[PBE0@PBE] SiGe [C2/c]: calculated band gap Eg = 1.67 eV [expt.: Si0.5Ge0.5 (alloy, amorphous): optical gap = 1.43 eV (film, hydrogenated a-Si,Ge:H, about 50 at.% Ge, magnetron sputtered, Tauc plot)]